Simulation summary

Sc3SiTe2 [C2/m], Ge_{Si}, 1 out of 6 by r²SCAN => energy of substitution -0.4 eV
SrCuAs [I41md], Lu_{Sr}, 1 out of 10 by GGA-PBEsol => energy of substitution 0.3 eV